formula & symmetry & system & method & remark & result \\
\hline
Ti6TaMoCu4 & I4/mmm & - & PET-OMat-S (machine-learned potential) & - & volume 15.3 Å³ per atom \\
sodium strontium indium bromide NaSr$_2$InBr$_6$ & No. 146 & neutral strontium vacancy (VSr) (site 1 of 2), 30-atom cell, from the pure elements & SCAN & doubtful: it includes the strain energy of another functional's geometry & formation energy 5.39 eV \\